Simulation summary

1. monoclinic Ba1 Ga5 Ir1 Rh1 (#12): r2SCAN+SOC (remark: doubtful: it includes the strain energy of another functional's geometry) excess enthalpy over a mechanical mixture of Immm BaIr₂Ga₅ and Immm BaRh₂Ga₅ -1.589 meV/atom